First-principles data

Ta3Ge2Si4 (Fmm2, #42) was studied in MS2, where its density of states within about 0.2 eV of the Fermi level equals 0.265 states/eV per atom. Within PBEsol, SnPbSTe (R3m, #160) (in the HgPbSTe lattice) is found to have a density of states within about 0.2 eV of the Fermi level of 0.365 states/eV per atom and a mean Fermi velocity of 3.908 10⁵ m/s. HfMoN2 (P-6m2) was studied in PBE, where its density of states within about 0.2 eV of the Fermi level equals 0.595 states/eV per atom and its mean Fermi velocity equals 2.624 10⁵ m/s. Within LDA, B2 MnRh is found to have a density of states within about 0.2 eV of the Fermi level of 0.838 states/eV per atom, a mean Fermi velocity of 3.873 10⁵ m/s, a spin polarisation near the Fermi level of 73.83 % and a largest spin moment on one atom of 3.354 μB. Measurements on MnRh (tetragonal CuAu (L1_0) type, P4/mmm) find an ordered moment of 2.3 μB (for Mn, 77 K, neutron diffraction).